Computed values

| Formula | Space group | Case | Functional | Remark | Result |
|---|---|---|---|---|---|
| NbWTi2O8 | Pmmm | Hf substituting for Ti (site 1 of 2), 1 in 6 | r²SCAN | - | density of states within about 0.4 eV of the Fermi energy 0.513 states/eV per atom |
| orthorhombic Zn$_{2}$CdO$_{3}$ | Cmc2$_{1}$ | (110)-oriented surface, 10.1 Å film | LDA+U | doubtful: it includes the strain energy of another functional's geometry | surface formation energy 1.1 J m-2 |
| trigonal InAuNiSn | P3m1 | neutral Ni vacancy (next to 2 Au and 6 Sn), 36-atom cell | r²SCAN | - | density of states within about 0.4 eV of the Fermi energy 0.465 states/eV per atom |
| tetragonal Mg$_{3}$La$_{4}$Ag | P4/mmm | - | r²SCAN | - | unit-cell edge length a 3.952 Å; c-axis lattice parameter 15.59 Å |